First-principles data

DD-PBE0 on HSE06 geometries run on m-HfO₂, sulfur on the oxygen site paired with tungsten on the hafnium site, charge 0, spin 1, on the O site with 3 Hf at a mean 2.08 Å, about C1 symmetry, nucleus: Hf with 7 O at 2.04 to 2.23 Å, 3.49 Å from the atom with the most spin (remark: hardly checked against measurements for such a metal; the isotropic part lacks core polarization) finished: Hf-177 isotropic HFCC = 5.59 MHz, axial part (A∥ − A_iso)/2 of the ¹⁷⁷Hf hyperfine tensor = 0.27 MHz